CaAg2Se2 (I4/mmm)
functional: PET-OMat-S (machine-learned potential)
V/N: 23 A^3/atom

monoclinic Cd3NCl2I (Pm, #6)
functional: r²SCAN+rVV10
V/N: 26 A^3/atom

Ba3PtO4 (I4/mmm), +0.5% biaxial strain in the (001) plane
functional: HSE06 hybrid DFT
V/N: 18 A^3/atom

InGa3Sb3As (Pmm2)
functional: SOGGA
V/N: 28 A^3/atom